Simulation summary

## orthorhombic NiCu2 (space group #71), (101) surface plane
the study of adsorption in HSE06+D4 (starting from r²SCAN's structures) results
ΔE_H* (HSE06+D4): -0.55 eV

## monoclinic Na2CrO3 (space group #9), He_i
r²SCAN results
M_tot(host cell + one He atom) − M_tot(host cell): 0.00 μB

## triclinic ordered K0.5Na0.5AlTeS (space group #2), (001) surface plane
r²SCAN+rVV10 results
semilocal EA: 2.54 eV
semilocal ionization energy: 5.32 eV

## orthorhombic LiCd2AlTe4 (space group #31)
r²SCAN+rVV10 results
atomic volume: 32.1 Å3/atom

## hexagonal AgPb4V3O12 (space group #173)
HSE results
theoretical energy band gap: 4.04 eV

## cubic boron arsenide
r²SCAN results
density ρ: 5.19 g/cm^3
energy above the convex hull of competing phases: 22 meV per atom
cohesive energy: 4.61 eV atom⁻¹
measured: density = 5.22 g/cm³ (zincblende, 300 K)

## monoclinic GdWO4Cl (space group #12)
r²SCAN results
shear modulus: 20 GPa
elastic modulus (E): 55 GPa

## Ba24Zr3RuO31S (space group P4mm)
r²SCAN, quasi-harmonic to first order results
r²SCAN orientation-averaged coefficient of linear thermal expansion at 300 K: 12.2 ×10⁻⁶ K⁻¹
mean linear CTE (300–1000 K, r2SCAN): 12.9 ×10⁻⁶ K⁻¹
Grüneisen γ (300 K, r²SCAN): 1.51
isochoric temperature derivative of pressure at 300 K from r2SCAN: 2.68 MPa/K

## orthorhombic BiInO3 (bismuth indate) (space group #62)
r²SCAN results
formation energy from the elements: -1.52 eV atom⁻¹

## monoclinic CaPbBi2Mn4Al2O16 (space group #6)
r²SCAN+U+rVV10 results
formation energy from the elements: -2.15 eV atom⁻¹

## tetragonal MgAl2SnSb4 (space group #82)
r²SCAN results
density ρ: 4.45 g/cm^3
cohesive energy: 3.03 eV atom⁻¹

## Sn9As6OS2 (space group Cm)
r²SCAN results
atomic volume: 24.6 Å3/atom

## monoclinic PtP2O6 (space group #15)
r²SCAN results
magnetic moment per atom: 0.00 μ_B/atom

## tetragonal Nb3Ir5 (space group #123)
r²SCAN results
formation energy from the elements: -0.60 eV atom⁻¹

## orthorhombic Rb2O2 (rubidium peroxide) (space group #71)
HSE results
theoretical min. direct gap: 3.47 eV
theoretical Eg^SOC: 3.39 eV

## orthorhombic KCuTiS3 (space group #63), (152) surface plane
r²SCAN results
specific surface energy: 0.39 J m⁻²